Simulation summary

## coherent Ir(111)/Ru(0001) interface doped with Mn, one solute atom per 0.77 nm², matched at 1:1 surface cells, rotated by 0°, Ru strained by 0.5% and 0.5%
r2SCAN results
remark: not checked against measurements; an idealized interface, with no sites tried inside the Ru
impurity segregation energy from substitutional solution in bulk iridium, energetically most favourable site (negative if bound): 0.03 eV

## Co at the coincidence interface of Ir(111) with Al-terminated α-Al2O3(0001), one solute atom per 0.77 nm², matched at 3:1 surface cells, rotated by 30°, Al2O3 strained by -1.1% and -1.1%
r2SCAN results
remark: not checked against measurements; an idealized interface, with no sites tried inside the Al2O3; the cell's two interfaces act on each other across the thin layer
impurity segregation energy from substitutional solution in bulk iridium, energetically most favourable site (negative if bound): -0.42 eV

## In impurity at the Σ5 (210)[001] symmetric tilt grain boundary in face-centered cubic Ir, substituting for Ir 2.8 Å from the boundary plane, one solute atom per 0.83 nm²
r2SCAN results
remark: this method missed its lab check
E_seg relative to a substitutional site in bulk Ir (negative if bound): -0.26 eV